We ran harmonic transition-state theory on RPBE//rev-vdW-DF2 on CF3C(O)2CHC(CF3)O(ads) → CF2C(O)CHC(CF3)(O)O(ads) + F(ads) on the Cu(111) surface and found that its log10(kf/s⁻¹) at 200 °C is 1.4, its log10(kf/s⁻¹) at 300 °C is 3.5, its log10(kf/s⁻¹) at 400 °C is 4.9 and its log10 of the reverse reaction rate per site in s⁻¹ at unit coverages and 300 °C is 10.9. We ran PBEsol on r2SCAN+rVV10 geometries on an unsupported 8-cation-layer (001) slab cleaved from ferroelectric o-ZrO2 (Pca21) (polar c axis, 2 O replaced by 2 F apiece on each surface per 27 Å² cell, faces labeled by the as-cut polarization) (remark: not checked against measurements; the film left that phase as it relaxed, and what it became depends on the search) and found that its area-normalized excess energy ΔE/2A (average of both faces, relative to the crystal and free HF and H2O at 0 K) is -1.419 J/m2, its formation energy relative to bulk monoclinic P21/c and gas-phase HF and H2O at 0 K is -243.3 meV per cation and its vacuum level step across the film (positive-polarization side minus negative-polarization side) is 0.01 eV. We ran HSE06 hybrid DFT on the H2O/2OH defect from one additional water molecule in amorphous In-Ga-Zn-O (cation composition 1:3:6) (at a site beside a void where it rests at charge 0 as two hydroxyls, with O bonded to Zn at 2.01 Å, Zn at 2.22 Å, In at 2.28 Å, and O bonded to Ga at 2.06 Å, In at 2.17 Å, In at 2.20 Å) (remark: a learned potential made the glass; not checked against measurements, and a related check on crystals missed; one site in one model) and found that its energy of the dissociated state (two OH groups) relative to the molecular state is -0.58 eV. We ran LDA on PBEsol geometries on randomly placed Al vacancies in ruthenium aluminide (RuAl) in Pm-3m, No. 221 (11.8 defects per 100 lattice sites, i.e. 24% of the Al sublattice) (remark: run without spin, though such a defect may be magnetic) and found that its density of states at the Fermi level is 0.87 states/(eV atom).